Simulation summary

r²SCAN gives a Ga atom (with a share of the trapped electrons; neighbours O at 1.87, 1.88 and 1.92 Å; nearest metal Ga at 2.57 Å; 1.5 Å from the defect) at an O vacancy (charge 0; the missing O was bonded to 2 Ga and 2 Zn; nearest metals Ga at 1.5 Å, Ga at 1.6 Å, Zn at 2.5 Å, Zn at 3.3 Å and Zn at 3.6 Å) in amorphous InGaZnO4 of low density (5.24 g/cm³) (remark: a learned potential made the glass) an increase in s-electron count within the atomic sphere relative to the same atom without the defect of 0.08.
RPBE on r2SCAN+rVV10 geometries gives one Cd atom on free-standing graphene with a N-substituted C monovacancy (3 N atoms replacing the rim atoms) (remark: not checked against measurements) a permeation barrier across the sheet, referenced to the landing site of 4.90 eV.
rev-vdW-DF2 predicts that CH2N adsorbed on Al/Sc-terminated Al3Sc(111) has a d_min(C–Sc), adsorbate C to surface Sc of 2.45 Å, a d_min(N–Al), adsorbate N to surface Al of 1.94 Å, a d_min(N–Sc), adsorbate N to surface Sc of 2.29 Å, a C–H bond distance in the adsorbate of 1.09 Å and a C–N bond distance in the adsorbate of 1.35 Å.
r2SCAN+rVV10 on rev-vdW-DF2 geometries gives an ordered monolayer of the phosphonic acid C6H7O3P (R-PO(OH)2 → RPO3H* + ½ H2, R = phenyl) on bare TiN(100) surface (coverage 4.48 molecules nm⁻², 2 per surface cell) (remark: this kind of calculation missed its lab check; such changes were mostly too negative) a coating-induced work function change of 0.21 eV.